Formula, System, Method, Remark, Bond distance R(Ir–O) [angstrom], Shortest Ir-Ir bond distance [angstrom], d_max(Ir–Ir) [angstrom], Length of the Ir-C bond to the adsorbed species [angstrom]
Ir(111) with one fcc-bound O atom per four top-layer Ir atoms (2×2 periodicity), "surface Ir atom (bonded to O and 9 Ir, and to C of the adsorbate; 1.0 Å below the adsorbate-free surface's top heavy atom) beside intact adsorbed CoCp(CO)2, adsorbate coverage of 0.98 per nm²", r2SCAN+rVV10, "at best metastable, as a reacted form is lower; a bond of the surface opens", 2.06, 2.66, 2.97, 2.01